Task: estimate the r²SCAN result for the $\mathrm{N_{O}}$–$\mathrm{N_{O}}$ center in rutile tin dioxide (charge +2, C1 symmetry, local vibrational mode: the only one, mainly a stretch of N-N) (remark: its lab check passed, but had no case like this).
Answer: harmonic isotopic shift on replacing both ¹⁴N atoms of the defect with ¹⁵N -44.7 cm⁻¹

Q: What does r²SCAN give for interstitial N in 3C-SiC (space group F-43m) (3C polytype, charge 0, C2v symmetry, local vibrational mode: the 2nd highest of 4, mostly of atoms other than the defect's N)?
A: The harmonic wavenumber shift on replacing ¹²C with ¹³C at a neighboring site 1.39 Å from the defect N atom is -31.6 cm⁻¹.

Q: What does r²SCAN give for the $\mathrm{Al_{C}}$–$\mathrm{O_{C}}$ center in carbon (space group Fd-3m) (charge -2, C1 symmetry, local vibrational mode: the only one, mainly a stretch of C-O)?
A: The harmonic wavenumber shift Δν on substituting ¹⁸O for ¹⁶O at the defect's oxygen site is -39.5 cm⁻¹ and the harmonic wavenumber shift on replacing ¹²C with ¹³C at a neighboring site 1.28 Å from the defect O atom is -27.8 cm⁻¹.

Task: estimate the r²SCAN result for the $\mathrm{Ga_{Zr}}$–$\mathrm{N_{O}}$ center in monoclinic zirconium dioxide (charge +4, at a 3-fold site of O, C1 symmetry, local vibrational mode: the 2nd highest of 3, mainly a stretch of O-N) (remark: its lab check passed, but had no case like this; the structure may be metastable in r2SCAN).
Answer: change in harmonic vibrational frequency on ¹⁵N labelling of the ¹⁴N atom of the defect -27.2 cm⁻¹ and ¹⁶O → ¹⁸O isotope shift of the harmonic frequency for an O atom 1.26 Å from the defect N atom -27.1 cm⁻¹

Task: estimate the r²SCAN result for B on Ge's site next to P on Ge's site in diamond-cubic Ge (space group Fd-3m) (at the measured lattice, charge 0, C3v symmetry, local vibrational mode: the 2nd highest of 4, mainly a stretch of P-B).
Answer: Δω$_{harm}$ (¹¹B→¹⁰B at defect B) 21.3 cm⁻¹

Task: estimate the r²SCAN result for the $\mathrm{Li_{Ga}}$–$\mathrm{Sn_{Ga}}$ center in gallium nitride (charge -1, Cs symmetry, local vibrational mode: the 6th highest of 9, mainly a stretch of N-Li, in a phonon gap) (remark: its lab check passed, but had no case like this).
Answer: isotope shift Δω of the harmonic mode frequency for the ⁶Li defect relative to the ⁷Li defect 2.4 cm⁻¹ and ν$_{harm}$(¹⁵N) − ν$_{harm}$(¹⁴N) for substitution of one N at a distance of 2.03 Å from the defect Li -8.1 cm⁻¹

Q: What does r²SCAN give for the $\mathrm{Vac_{As}}$–$\mathrm{H_{i}}$ center in aluminum arsenide (charge 0, C2v symmetry, local vibrational mode: the 3rd highest of 7, a bend or wag of H across its bonds to Al and Al) (remark: the cell may be too small; may depend on the cell's size and k-points)?
A: The harmonic frequency shift on replacing the defect's hydrogen with deuterium is -190.5 cm⁻¹ and the harmonic isotopic frequency ratio ω_H/ω$_D$ (D substituted for the H atom of the defect) is 1.386.

Task: estimate the r²SCAN result for the $\mathrm{Vac_{B}}$–$\mathrm{H_{i}}$ center in cubic boron arsenide (space group F-43m) (charge 0, C3v symmetry, local vibrational mode: the 2nd highest of 2, a bend or wag of H across its bond to As, 2-fold degenerate, in a phonon gap) (remark: its lab check passed, but had no case like this).
Answer: harmonic frequency shift on replacing the defect's hydrogen with deuterium -126.1 cm⁻¹ and harmonic isotopic frequency ratio ω_H/ω$_D$ (D substituted for the H atom of the defect) 1.323